Calculated properties

trigonal In3GaP2As2 in No. 156 by r2SCAN -> E_f -0.38 eV atom⁻¹
Mo2Rh3Ag3 in Amm2 by HSE06 (remark: doubtful: it includes the strain energy of another functional's geometry) -> E_f 0.35 eV atom⁻¹
cubic TiIrCdAl in No. 216 by rVV10 -> E_f -0.40 eV atom⁻¹
rhombohedral RbAlC2O6 in No. 148 by LDA -> E_f -2.20 eV atom⁻¹
monoclinic Ca3VO4 in No. 13 by HSE06 -> E_f -2.85 eV atom⁻¹
rhombohedral LaScAsTe in No. 160 by PET-OMat-S (machine-learned potential) -> E_f -1.43 eV atom⁻¹
tetragonal PbAg2Se2 in No. 139 by PET-OMat-S (machine-learned potential) -> E_f -0.19 eV atom⁻¹
CuGa3Bi2Se2 in P-4m2 by r2SCAN -> E_f -0.22 eV atom⁻¹